Computed values

According to DFT (r2SCAN), interstitial H in amorphous In-Hf-Zn-O with an In:Hf:Zn atomic ratio of 3:1:2 (-1 charge state, OH with O bonded to Hf (2.14 Å) and In×2 (2.17/2.43 Å), d(H···O) = 1.65 Å to the next O) (remark: a learned potential made the glass; this method's wavenumbers just missed their lab check) has a harmonic O-H stretch wavenumber of 3025 cm-1, a O-H bond length of 0.999 Å and a Bader charge of H of 0.60 e.
At the DFT (r2SCAN) level, oxygen vacancy with incorporated hydrogen near the interface between amorphous HfO2 and the amorphous In2O3 beneath it (at a depth of 0.0 Å in amorphous HfO2 from interface 1) (remark: one site in one model; the passivant doesn't stay bonded at the defect; the defect moves or rebonds away from this site; its depth differs with its charge; this method missed its lab check) shows a harmonic O-H stretch wavenumber (charge state +3) of 3624 cm-1, an anharmonic O-H stretch wavenumber (charge state +3) of 3430 cm-1, a harmonic O-D stretch wavenumber (charge state +3) of 2638 cm-1 and an anharmonic O-D stretch wavenumber (charge state +3) of 2535 cm-1.